Calculated properties

Crystal	Space group	Theory	Remark	Formation energy [eV/atom]
CaInAlGe2	P3m1, #156	PET-OMAD-S (machine-learned potential)	-	-0.32
ZnHg4Se5	I-4	DFT (LDA)	doubtful: it includes the strain energy of another functional's geometry	-0.29